First-principles data

Crystal, Symmetry, System, Functional, Remark, Result
Ti4CO, I41md, -, HSE06, -, density of states within about 0.4 eV of the Fermi level 0.343 states/eV per atom
PtSe, Fm-3m, -, GFN1-xTB (tight binding), -, density of states within about 0.4 eV of the Fermi level 0.615 states/eV per atom; elastic constant C11 235.4 GPa; elastic constant C12 91.05 GPa; elastic constant C44 -7.01 GPa
Ru5TaTi4, P4/mmm, -, PBEsol, doubtful, density of states within about 0.2 eV of the Fermi level 0.430 states/eV per atom
Mg2S3Te2Zn3(11-20) surface, R3m, 8.2 Å thick, HSE06, -, theoretical band gap 3.0 eV
As2B3InP2, Amm2, "cadmium substitutional on indium (CdIn), Cd doping level: 16.7%", r²SCAN+D4, -, density of states within about 0.4 eV of the Fermi level 0.062 states/eV per atom
Ga7P2Sb5, Cm, "Zn substituting for Ga (site 1 of 7), 1 in 21", SOGGA11, -, substitution energy 0.4 eV
Cs2H4Pt(100) surface, P4_2/mnm, 15.2 Å thick, r²SCAN, -, electron affinity 1.0 eV
Pt4Cu, I4/m, -, r²SCAN, -, volume 15 Å³ per atom
Se8SnTi2Zr, P2/m, "free-standing 2D crystal, 1 layer thick", HSE06+D3(BJ), -, electron affinity 5.6 eV
Ca4MgS4Te, Immm, -, r²SCAN, doubtful, electron effective mass 0.42 electron masses
Cu2SiTe3(010) surface, Cc, 12.5 Å thick, mBEEF, doubtful: so small a gap may close between the k-points, theoretical band gap 0.1 eV
Cu3NiTe3Se, R3m, -, PBEsol, -, bulk modulus 31 GPa